Calculated properties

| Formula | Symmetry | System | Theory | Remark | Result |
|---|---|---|---|---|---|
| Na2MnZr2Te6 | #12 | - | r2SCAN+rVV10 shifted to the HSE06 gap | - | computed absorption threshold measured from the band-gap energy 0.28 eV; direct absorption onset at α = 10 μm⁻¹ 1.32 eV; 589 nm absorption coefficient due to k-conserving transitions 30 per μm; theoretical maximum power conversion efficiency of a 0.5 μm thick solar cell from direct absorption 22.4 % |
| LiTa3O8 | C2/c | - | r2SCAN shifted to the HSE06 gap | - | n_∞ 2.12; ε_inf 4.49; 589 nm refractive index 2.17; long-wavelength Δn 0.100; birefringence at a wavelength of 589 nm 0.111; Abbe number 31 |
| Zr5Si3Bi | #193 | - | DFT-r2SCAN | - | per-atom electron population of the occupied Bi(6p) states 3.3; barycentre of the filled part of the Bi 6p band referenced to the Fermi energy -3.84 eV |
| ScAg3Al2 | #194 | - | DFT-r2SCAN | - | shear modulus 38.9 GPa; elastic modulus 103 GPa; Poisson's ratio σ 0.32; mass density 6.67 g cm⁻³; bulk modulus (K) 96.3 GPa; universal anisotropy index A^U 0.33 |
| Li4Pt3Si | #155 | - | DFT-r2SCAN | - | V/N 14.2 Å³ per atom |
| UPdSi | #62 | - | DFT-r2SCAN | - | mean Bader basin volume V_Bader of U 20.8 Å^3; mean Bader basin volume V_Bader of Pd 19.3 Å^3; mean Bader basin volume V_Bader of Si 17.4 Å^3 |
| BaPd2SnAs | #129 | 119Sn Mössbauer spectrum | DFT-r2SCAN | - | isomeric shift of Sn referred to CaSnO3 or SnO2 1.95 mm/s; quadrupolar splitting for Sn 1.21 mm/s; main component V_zz of the EFG tensor at Sn -14.6 ×10²¹ V/m²; η_Q(Sn) 0.00 |
| Ni2RuIr | I-4m2 | - | DFT-r2SCAN | - | compression modulus 298 GPa |
| Ru2WAl | #225 | - | DFT-r2SCAN | - | D(E_F) 0.85 per eV per atom |
| AgZn3Al3 | P63/m | - | DFT-r2SCAN | elastically unstable | C11 121 GPa; C12 86.4 GPa; C13 72.6 GPa; C33 94.9 GPa; C44 -3.6 GPa |
| Mn3C2 | #167 | - | DFT-r2SCAN | - | net spin moment 1.35 μB/atom |
| V(SH)S | #11 | - | r2SCAN+rVV10 | - | per-atom electron population of the occupied V(3d) states 3.7; band center ε_3d − E_VBM of occupied V states -2.04 eV; per-atom electron population of the occupied H(1s) states 0.5; band center ε_1s − E_VBM of occupied H states -6.31 eV; per-atom electron population of the occupied S(3p) states 4.6; band center ε_3p − E_VBM of occupied S states -3.60 eV |
| KEuP4O12 | #14 | 151Eu Mössbauer spectrum | DFT-r2SCAN | - | isomer shift at Eu nuclei (EuF3 standard) 1.6 mm/s |
| Ag6CuSe4 | I-42m | - | DFT-r2SCAN | - | mean imaginary part of the interband dielectric function from 800 to 2500 nm 5.7 |
| RbEuBi | #129 | - | r2SCAN+rVV10 | - | hull distance 15 meV/atom; E_coh per atom 2.74 eV per atom; mass density 5.52 g cm⁻³; formation energy with SOC -0.800 eV per atom |
| Ti2Cu3Ga3 | #47 | - | DFT-r2SCAN | - | ε_2 at 0.5 eV excluding the intraband (Drude) term 70; ε_2 at 0.75 eV excluding the intraband (Drude) term 38; ε_2 at 1 eV excluding the intraband (Drude) term 26; ε_2 at 1.25 eV excluding the intraband (Drude) term 18; ε_2 at 1.5 eV excluding the intraband (Drude) term 15; ε_2 at 2 eV excluding the intraband (Drude) term 13 |
| Sr2RhO5 | #62 | - | r2SCAN shifted to the HSE06 gap | - | n_∞ 2.83; ε_inf 7.99; 589 nm refractive index 3.49; long-wavelength Δn 0.097; birefringence at a wavelength of 589 nm 0.335; direct absorption onset at α = 1 μm⁻¹ 1.60 eV |
| Ba2CaBi2 | #164 | - | r2SCAN + spin-orbit coupling | - | valence-band spin splitting Δ_v 0.00 meV; linear spin-splitting coefficient for holes 0.00 eV Å; conduction-electron spin splitting 0.00 meV; spin-splitting coefficient α for conduction electrons 0.00 eV Å |
| Hf3InB | #221 | - | DFT-r2SCAN | - | bare conduction-electron plasma energy E_p 3.67 eV; position of the lowest plasmon resonance 0.77 eV; extent of the optically clear region above the plasmon energy 0.08 eV; solar energy absorption of an opaque layer 53 %; daylight transmittance of a 10 nm film 23 %; mean imaginary part of the interband dielectric function from 800 to 2500 nm 4.1 |
| CsHg(SO4)2 | #147 | - | DFT-r2SCAN | - | ΔH_f -1.32 eV per atom |
| PrNiB4 | #139 | - | DFT-r2SCAN | - | nearest-neighbour B–B distance 1.74 Å; minimum nickel–boron bond distance d_min 2.11 Å; minimum praseodymium–boron bond distance d_min 2.84 Å |
| TlMoH2Cl8 | P-1 | - | r2SCAN+U+rVV10 | - | site-resolved magnetic moment (Mo) 0.77 Bohr magnetons |
| La2PdSi3 | #69 | - | DFT-r2SCAN | - | C11 203 GPa; C12 52.1 GPa; C13 63.7 GPa; C22 141 GPa; C23 49.8 GPa; C33 203 GPa |
| RaLa2ZnS5 | I4/mcm | - | r2SCAN+rVV10 | - | energy separation between the two highest valence bands 0.00 eV |